amorphous In-Ga-O with In:Ga = 1:2, Ga atom (bonded to 4 O; to 5 O without the defect; 2.47 Å from the defect) at an O vacancy holding one H (charge -1; as H on metal; the missing O was bonded to 3 Ga; nearest metals Ga at 1.9 Å, Ga at 2.2 Å, Ga at 2.5 Å, Ga at 2.5 Å and Ga at 2.9 Å) by HSE06 on r2SCAN geometries (remark: such values missed their lab check; a learned potential made the glass; metals trap two of the electrons, and in HSE06 such forms are almost never as stable as charge +1; includes a lasting rearrangement of the glass) => quadrupole coupling C_Q of ⁷¹Ga 30.1 MHz